Computed values

[ωB97M-V/SMD//B3LYP-D4] second transition state in the aqueous cleavage of the Si-H bond of Si(GeH3)3-H (a cluster model of SiGe) by F⁻, 3 further explicit waters, etchant at 1 mol/L, associative path; at this point: Si-H breaks and H transfer: Wiberg bond index of the Si–H bond to the leaving group = 0.15, intrinsic atomic orbital partial charge on the central silicon atom = 0.60 e, charge of the departing H atom in the intrinsic atomic orbital basis = -0.24 e
[r²SCAN+rVV10 on rescaled rev-vdW-DF2 geometries] Si in place of one Al atom in the top plane of the Al-terminated Al3Ta(110) surface (remark: the same calculation in rev-vdW-DF2 missed its lab check on pure metals): Si-for-Al substitution energy vs. solid silicon and aluminum = 0.02 eV, impurity segregation energy, E(this site) − E(same site type 5.3 Å deep) = -0.28 eV
[HSE06-D3(BJ)//r²SCAN+rVV10 with a CCSD(T) cluster correction] α-cristobalite SiO₂(101) with single silanols (one OH per surface Si) at 4.9 per nm², reaction O-SiH(NMe2)2* + H → O-SiH(NMe2)* + HNMe2 (ligand's removal by a hydrogen atom; following O-H* + SiH(NMe2)3 → O-SiH(NMe2)2* + HNMe2; the grafted Si is bonded to one O of the surface), surface cell area 1.63 nm² (remark: not checked against measurements): reactant adsorption energy (negative if bound) = 0.00 eV, reaction energy from separated reactants to separated products = 0.36 eV
[r2SCAN] amorphous phase of In-Ga-Zn-O with 2:1:2 cation stoichiometry, In atom (bonded to 5 O; 2.68 Å from the defect) at interstitial H (charge -1; as H on metal; nearest metals Zn at 1.7 Å, Zn at 1.7 Å, In at 2.7 Å, In at 3.2 Å and Zn at 3.4 Å) (remark: such values missed their lab check, which had only other elements; a learned potential made the glass; usually not the lowest form at this charge): C_Q(¹¹⁵In) = -189 MHz, quadrupole asymmetry parameter η = 0.16
[r2SCAN] am-InGaZnO₄, Ga atom (bonded to 4 O; 3.49 Å from the defect) at an O vacancy holding one H (charge +1; as H on metal; the missing O was bonded to 1 Ga and 3 Zn; nearest metals Zn at 1.8 Å, Zn at 1.9 Å, Zn at 2.6 Å, Ga at 3.0 Å and In at 3.4 Å) (remark: not checked against measurements; a learned potential made the glass; without the cell's charged background, about 0.2 eV higher per unit of positive charge; with the core hole its sign may differ): initial-state contribution to the Ga 1s binding energy shift from the average over Ga atoms in the defect-free film = -0.19 eV, initial-state Ga 1s core-level binding energy shift relative to the same atom in the defect-free structure = -0.10 eV
[r2SCAN] Si:ZrO₂ in the antipolar Pbca phase, 6.25 cation% Si, polar-phase (001) in-plane lattice, ε_∥ = -2%, this phase in its lowest-energy epitaxial orientation, single quasirandom Zr₃₀Si₂O₆₄ supercell (remark: not checked against measurements): calculated E_g (counting any defect levels) = 4.00 eV
[ωB97M-V/SMD//B3LYP-D4] Hf–O bond cleavage in Hf(OH)₃-OHf(OH)₃ (HfO₂ cluster model) by HF₂⁻ and NH₄⁺ in aqueous solution, route starting with metal binding of the new group, in 1 M pre-associated etchant with 3 extra explicit solvent waters (remark: this method missed its lab check; the metal has fewer neighbors than in many solids, so may react far more easily than its film; the metal may hold too few waters; ωB97M-V's barriers on metals are below measured ones; forms with a further bridge, which can be much lower, were left out): ΔG‡ at 25 °C (maximum rise in G from the reactants or any prior on- or off-path minimum) = 87.1 kJ/mol, log10 of the pseudo-first-order Eyring rate constant per bond in s⁻¹ at 25 °C and 1 mol/L preassociated etchant = -2.5
[ωB97M-V//r²SCAN+rVV10] (010) surface of fluorinated β-Ga₂O₃, 11.6 F atoms/nm², ligand transfer F* + AlCl(CH3)2 → Cl* + AlF(CH3)2, which hands Cl to a top Ga atom (originally bonded to 3 F and 2 O; already with 1 Cl in place of as many F), surface unit cell of 1.37 nm² (remark: r2SCAN+rVV10 missed its lab check on barriers; a higher saddle may lie on the way; other bonds change too; the ligand ends on another atom; the surface is metastable, as it has a lower form): overall activation energy with desorption included, taken as the largest climb from any state to a later one = 1.49 eV
[ωB97M-V//ωB97X-D3(BJ)] gas-phase dissociation Nb(NtBu)Cl⁻ → Nb(NtBu) + Cl⁻ (remark: not checked against measurements; a ground state's spin is unsure): reaction energy for dissociation at 0 K = 2.62 eV
[a mean-field microkinetic model on optB88-vdW//rev-vdW-DF2 (worse than guessing on published processes)] thermal Rh ALD on Rh(111) (Rh(COD)Cp/purge/HI/purge/H₂/purge), doses: 10 Pa for 2 s then 100 Pa for 10 s then 100 Pa for 10 s, with 5 s purges, cod: 1,5-cyclooctadiene (remark: this model missed its lab check; the model has no sink for the precursor's carbon, so any that stays limits growth; self-limited growth): net growth per cycle of rhodium at a deposition temperature of 400 °C = 1.4 atoms/nm²
[r²SCAN+rVV10] a free-standing (001) film of 8 cation layers cut from polar orthorhombic (Pca21) HfO2, polar axis c, with 1 × (OH⁻ added on the positive face and H⁺ added on the negative face) per 26 Å² cell (remark: not checked against measurements): interplanar spacing of cation planes 7 and 8, indexed from the surface the polarization points toward = 2.487 Å
[RPBE//rev-vdW-DF2] formation of HI* and Al* from AlI* and H* on Mo(111) (remark: this method puts whole depositions too far uphill): ΔE_rxn (species adsorbed separately) = 1.90 eV
[rev-vdW-DF2] atomic Cl adsorbed on Ni-terminated δ-Ni₂Si(100) (axes b < a < c), 1.05 nm² surface supercell (remark: not checked against measurements): E_f per adsorbate at 1.0 nm⁻² (average, referenced to Cl₂(g)) = -2.15 eV, E_f per adsorbate at 1.9 nm⁻² (average, referenced to Cl₂(g)) = -2.12 eV, E_f per adsorbate at 3.8 nm⁻² (average, referenced to Cl₂(g)) = -2.01 eV, E_f per adsorbate at 5.7 nm⁻² (average, referenced to Cl₂(g)) = -1.95 eV, E_f per adsorbate at 7.6 nm⁻² (average, referenced to Cl₂(g)) = -1.92 eV, E_f per adsorbate at 8.6 nm⁻² (average, referenced to Cl₂(g)) = -1.76 eV
[r²SCAN-D4//ωB97X-D3(BJ)] the gas-phase dissociative electron attachment e⁻ + IrOBr3 → IrOBr2⁻ + Br (remark: not checked against measurements): minimum energy thermochemically required for the reaction at 0 K = -0.73 eV
[HISS] zinc-blende Si₀.₅Ge₀.₅ (F4̄3m), Ge vacancy neighboring a B atom occupying a Si lattice site (V(Ge)–B(Si)), atomically ordered alloy, net magnetization 0 μB/cell (q = -1), 1 μB/cell (q = -2) (remark: the same atoms are lower as another defect; the spin is unsure; a lower electronic state was found; the pair isn't bound at some charges; such values missed their lab check): reorganisation energy λ for q = -1, starting at the q = -2 equilibrium geometry = 0.21 eV, Huang–Rhys factor in charge state -1, starting from the geometry of charge state -2 = 17, effective phonon energy at charge -1, -1/-2 configuration coordinate = 13 meV, reorganisation energy λ for q = -2, starting at the q = -1 equilibrium geometry = 0.24 eV, Huang–Rhys factor in charge state -2, starting from the geometry of charge state -1 = 21, effective phonon energy at charge -2, -1/-2 configuration coordinate = 11 meV
[ωB97M-V/C-PCM//B3LYP-D4] rupture of the Si–N linkage upon HF₂⁻ attack on Si(NH₂)₃–N(SiH₃)₂ (a molecular model of silicon nitride) in aqueous media, associative attack at 1 molar etchant, with 3 more water molecules included explicitly (remark: this method missed its lab check): reactant-complex free energy at 25 °C, referenced to the free reactants = 35.0 kJ/mol, relative Gibbs energy of TS1 (Si-F formation, 25 °C, separated reactants taken as zero) = 54.1 kJ/mol, ΔG of the adduct intermediate with respect to the separate reactants at 25 °C = 3.8 kJ/mol, relative Gibbs energy of TS2 (Si-N cleavage and H transfer, 25 °C, separated reactants = 0) = 93.6 kJ/mol, Gibbs free energy change from the separated reactants to the product complex at 25 °C = -23.3 kJ/mol
[r²SCAN+rVV10] free-standing (1̄11) slab of monoclinic (P21/c) ZrO₂ with 6 cation layers, H₂O uptake: 2 per 44 Å² per face (remark: not checked against measurements): average bond length d_avg in cation layer 1 from the surface (mean of both sides of the slab) = 2.146 Å, average bond length d_avg in cation layer 2 from the surface (mean of both sides of the slab) = 2.142 Å, average bond length d_avg in cation layer 3 from the surface (mean of both sides of the slab) = 2.142 Å
[r²SCAN-D4//ωB97X-D3(BJ)] gas-phase dissociative electron attachment e⁻ + ZrEtCl3 → ZrCl3⁻ + C2H5 (remark: not checked against measurements; a ground state's spin is unsure): minimum energy thermochemically required for the reaction at 0 K = 1.36 eV
[transition-state theory on optB88-vdW//r²SCAN+rVV10] a-Si₃N₄ with 4.3 NH₂/nm² and 4.3 NH/nm², reaction C5H7O2* + H2 → Hacac + H* at a full inhibitor layer of acetylacetone (enol) (bound by Hacac + NH2* → C5H7O2* + NH3; 3.4 per nm²), 1.16 nm² supercell, gas pressure 10 Pa (remark: r2SCAN+rVV10 missed its lab check on layers' densities and losses; a higher saddle may lie on the way; its edge-sharing tetrahedra may be unusually reactive; one patch of a glass that a learned potential made; the loss may only thin the layer; the slab has a lower form): log10 of net reaction events per site per second at 150 °C, disregarding competing reactions = -21.4, log10 of net reaction events per site per second at 250 °C, disregarding competing reactions = -16.8, log10 of net reaction events per site per second at 350 °C, disregarding competing reactions = -13.7, log10 of net reaction events per site per second at 450 °C, disregarding competing reactions = -11.4
[LAK on r²SCAN geometries] C2/m β-Ga₂O₃ with 4.17% Al-for-Ga substitution (1.6×10²¹ dopants per cm³), uncharged dopants in a regular array, each next to 6 oxygen atoms, r2SCAN lattice as before doping, mirror-only site symmetry, SOC ignored (remark: not checked against measurements; another form is close in energy, and other methods may prefer it): conduction-band velocity normalised to the undoped value, after correction for supercell folding, at the energy to which one electron per dopant would fill the band = 0.99, Bloch character of the unfolded conduction band at the filling level for one electron per dopant atom = 99 %, Al contribution to the conduction band at the energy reached by filling it with one electron per dopant = 0.6 %, projected weight of the undoped conduction band on the atom to be replaced, at the level one electron per dopant would reach = 2.1 %
[r2SCAN] SiC (P6₃mc), Si-site Cu at the Si-core 30° partial (Shockley type, basal plane), 4H polytype, Burgers vector 1/3⟨1-100⟩, line along ⟨11-20⟩, glide plane (0001), core structure: glide set, with its core atoms paired along the line, one defect per 12.3 Å of line (remark: this method missed its lab check in Si): binding energy to the dislocation (positive = attractive) at a Fermi level 0.44 eV above the VBM = 2.54 eV, binding energy to the dislocation (positive = attractive) at a Fermi level 2.44 eV above the VBM = 1.17 eV
[ωB97M-V/SMD//B3LYP-D4] second transition state in the aqueous cleavage of the Hf-O bond of Hf(OH)3-OY(OH)2(H2O) (a cluster model of doped or mixed HfO2) by F⁻, 3 further explicit waters, etchant at 1 mol/L, a path on which the metal first binds the new group; at this point: Hf-O breaks: Wiberg bond index of the Hf–O bond to the leaving group = 0.07, intrinsic atomic orbital partial charge on the central hafnium atom = 1.77 e, charge of the departing O atom in the intrinsic atomic orbital basis = -0.95 e
[rev-vdW-DF2] loss of one H atom from adsorbed CH₂NC to the Ru(0001) surface, leaving CHNC* and H* (remark: this method missed its lab check): forward activation barrier from the adsorbed reactant = 0.43 eV
[LAK on r²SCAN geometries] amorphous In-Zn oxide (In:Zn = 1:1), In atom (neighbours O at 2.07, 2.11, 2.12, 2.17 and 2.32 Å; nearest metal Zn at 3.05 Å; 4.99 Å from the defect) at an O vacancy (charge +1; the missing O was bonded to 2 In and 1 Zn; nearest metals In at 2.0 Å, Zn at 2.1 Å, In at 2.2 Å, In at 3.1 Å and In at 3.3 Å) (remark: not checked against measurements; a learned potential made the glass; it may ionize in a larger cell; the isotropic part lacks core polarization; this form is never the stable one in HSE06): Fermi contact term for ¹¹⁵In = 53.2 MHz, principal value of A(¹¹⁵In) with the smallest magnitude = 51.1 MHz, A_mid(¹¹⁵In) (hyperfine principal value of intermediate magnitude) = 51.5 MHz, largest-magnitude principal value of the ¹¹⁵In hyperfine tensor = 57.0 MHz